Compound	Space group	Functional	Remark	Direction-averaged optical dielectric constant	Mean long-wavelength refractive index
ordered Ga₀.₇₅Al₀.₂₅P₀.₅As₀.₅	Cm, No. 8	GGA-PBE	doubtful	11.32	3.364